Computed values

Formula & Symmetry & System & Theory & Result & measured \\
\hline
CaGeTe₂ & R3̄m, No. 166 & temperature: 300, bands: hse06, carriers: electrons, doping: 19 & AMSET without the carriers' screening of phonons (r²SCAN's bands fitted to HSE06's, with spin-orbit coupling) & AMSET-calculated electron mobility μe at 300 K 81 cm²/Vs; electron drift mobility along the second-best axis at T = 300 K from AMSET 115 cm²/Vs; relative contribution of polar optical phonons to electron scattering in the pure crystal at 300 K 97 %; Fröhlich scattering rate for electrons in the pristine material at 300 K 71.6 per ps; electron mobility at n = 10¹⁹ cm⁻³ and 300 K (AMSET) 61 cm²/Vs; electrical conductivity σ calculated with AMSET for 10¹⁹ cm⁻³ electron doping at 300 K 97 S/cm & - \\
Rb₂MgTe₂ & Ibam, No. 72 & - & AMSET without the carriers' screening of phonons (r²SCAN's bands fitted to HSE06's, with spin-orbit coupling) & AMSET-calculated electron mobility μe at 300 K 44 cm²/Vs; maximum n-type power factor at 300 K (AMSET) 1.2 μW/(cm K²); Seebeck coefficient calculated with AMSET at 300 K and an electron concentration of 10¹⁹ cm⁻³ -146 uV/K; maximum n-type thermoelectric figure of merit at 300 K for an assumed κL 0.04; electron drift mobility along the second-best axis at T = 300 K from AMSET 44 cm²/Vs; Fröhlich scattering rate for electrons in the pristine material at 300 K 157.9 per ps & - \\
Sr3CeS7 & Imm2 & - & AMSET without the carriers' screening of phonons (r²SCAN's bands fitted to HSE06's, with spin-orbit coupling) & AMSET-calculated electron mobility μe at 300 K 1 cm²/Vs; maximum n-type power factor at 300 K (AMSET) 1.4 μW/(cm K²); Seebeck coefficient calculated with AMSET at 300 K and an electron concentration of 10¹⁹ cm⁻³ -496 uV/K; maximum n-type thermoelectric figure of merit at 300 K for an assumed κL 0.04; electron drift mobility along the second-best axis at T = 300 K from AMSET 0.0 cm²/Vs; Fröhlich scattering rate for electrons in the pristine material at 300 K 212.8 per ps & - \\
calcite-type ScBO₃ & - & temperature: 300, carriers: electrons, doping: 19 & AMSET in r²SCAN & AMSET-calculated electron mobility μe at 300 K 14 cm²/Vs; Seebeck coefficient calculated with AMSET at 300 K and an electron concentration of 10¹⁹ cm⁻³ -395 uV/K; maximum n-type power factor at 300 K (AMSET) 17.7 μW/(cm K²) & - \\
Ag2HgSiSe3S & Cm & temperature: 300, carriers: electrons, doping: 19 & AMSET, without screening, in r²SCAN with spin-orbit coupling & AMSET-calculated electron mobility μe at 300 K 228 cm²/Vs; Seebeck coefficient calculated with AMSET at 300 K and an electron concentration of 10¹⁹ cm⁻³ -87 uV/K; maximum n-type power factor at 300 K (AMSET) 2.0 μW/(cm K²) & - \\
zinc blende CdS & - & - & AMSET without the carriers' screening of phonons (r²SCAN's bands fitted to HSE06's, with spin-orbit coupling) & AMSET-calculated electron mobility μe at 300 K 261 cm²/Vs; maximum n-type power factor at 300 K (AMSET) 2.1 μW/(cm K²); Seebeck coefficient calculated with AMSET at 300 K and an electron concentration of 10¹⁹ cm⁻³ -103 uV/K; maximum n-type thermoelectric figure of merit at 300 K for an assumed κL 0.06; electron drift mobility along the second-best axis at T = 300 K from AMSET 261 cm²/Vs; Fröhlich scattering rate for electrons in the pristine material at 300 K 34.6 per ps & electron mobility 20 cm²/(V s) (sphalerite) \\
Hg₄BeIn₂Te₈ & I4̄m2, No. 119 & - & AMSET without the carriers' screening of phonons (r²SCAN's bands fitted to HSE06's, with spin-orbit coupling) & AMSET-calculated electron mobility μe at 300 K 314 cm²/Vs; maximum n-type power factor at 300 K (AMSET) 2.6 μW/(cm K²); Seebeck coefficient calculated with AMSET at 300 K and an electron concentration of 10¹⁹ cm⁻³ -81 uV/K; maximum n-type thermoelectric figure of merit at 300 K for an assumed κL 0.07; electron drift mobility along the second-best axis at T = 300 K from AMSET 329 cm²/Vs; Fröhlich scattering rate for electrons in the pristine material at 300 K 47.8 per ps & - \\